DFT results

HSE06 hybrid DFT run on CaMgGa3 [I-4m2], (100) surface, 4.2 Å film (remark: doubtful: it includes the strain energy of another functional's geometry) finished: surface energy σ = 0.84 J/m2